Computed values

WS2 [P63/mmc], 2H polytype, in shear on (10-10) along [-12-10], other stresses relaxed by r²SCAN+rVV10 => shear modulus (at small strain) 99 GPa
Ti2AlC [P63/mmc, #194], MAX-phase structure, in shear on (0001) along [1-100], other stresses relaxed by r²SCAN => shear modulus (at small strain) 119 GPa